DFT results

| Compound | Symmetry | Case | Theory | Result |
|---|---|---|---|---|
| Co4Ni2Cu | P3m1, No. 156 | Ru_Co defect (site 6 of 8), doped with 12.5% ruthenium | optB88-vdW | DOS within ~0.4 eV of EF 1.073 states/eV per atom; spin polarization near EF -47.64 %; maximum site-projected spin moment 1.644 Bohr magnetons |
| V6CoRh | Pm-3, No. 200 | - | HSE06 | Hill-averaged Poisson ratio 0.282; polycrystalline P-wave velocity 7.341 km s⁻¹; polycrystalline shear wave velocity 4.044 km s⁻¹; Debye temperature from elastic constants 576.2 K |